Simulation summary

In experiments on ZrC (Fm-3m), the formation enthalpy is -197 kJ/mol (fcc metal sublattice, 298 K). With optB88-vdW//rev-vdW-DF2, we obtain for rock-salt zirconium carbide (remark: not checked against measurements) an energy of formation of -1.0 eV per atom.